Simulation summary

Compound & Symmetry & System & Method & Remark & Relative reduction in κ$_{ph}$ (300 K) [%] & Increase in thermal resistivity at 300 K [m K/kW] \\
\hline
3C-SiC & F$\bar{4}$3m & Na dopant on a C site ($\mathrm{Na_{C}}$), 1E20 defects/cm3 of charge +3, Na relaxes away from the ideal site, phonon scattering by carriers not included & PBEsol (partly with r2SCAN force constants) + T-matrix and Boltzmann transport & the same calculation in r2SCAN missed its lab check on dopants that give free carriers; the defect's scattering is probably a little low; from a small supercell, whose images affect the defect strongly; rough, as a distortion around the defect is nearly unstable & 70 & 4.7 \\
ZnInGaO4 & R3m & Fe on In's site, ordered model, neutral, 5 unpaired electrons, 1e20 defects/cm³, averaged over directions & PBEsol (partly with r2SCAN force constants) + T-matrix and Boltzmann transport & the same calculation in r2SCAN missed its lab check; leaves out scattering by the defect's spin or reorientation; the real, disordered material conducts heat much less well; probably a little high, from the phonon mesh & 5.1 & 2.3 \\
C & Fd-3m & F on C's site, charge +1, no free-carrier scattering, 1e20 defects/cm³ & r2SCAN + T-matrix and Boltzmann transport & this method missed its lab check on dopants that give free carriers & 72 & 1.1 \\